First-principles data

HSE06 ΔSCF on r2SCAN geometries predicts that an In atom (neighbours O at 2.06, 2.19, 2.27, 2.38 and 2.54 Å; H at 1.75 Å; nearest metal Zn at 3.09 Å; 1.75 Å from the defect) at interstitial H (charge -1; as H on metal; nearest metals In at 1.8 Å, Zn at 2.0 Å, Zn at 2.5 Å, Ga at 3.2 Å and Zn at 3.2 Å) in a-InGaZnO4 cooled at a rate of 270 × 10¹² K/s (remark: not checked against measurements; a learned potential made the glass; usually not the lowest form at this charge; includes a lasting rearrangement of the glass; without the cell's charged background, about 0.2 eV higher per unit of positive charge) has an E_B(In 3d) − ⟨E_B(In 3d, defect-free film)⟩ of -0.06 eV.
dielectric-dependent range-separated hybrid r2SCAN predicts that Mo on W's site beside an adatom of H in free-standing monolayer 2H-WSe2 has a most stable charge state for E_F at midgap of 0.00 e, a maximum stable charge state of 1 e and a lower limit of the stable charge-state range of -1 e.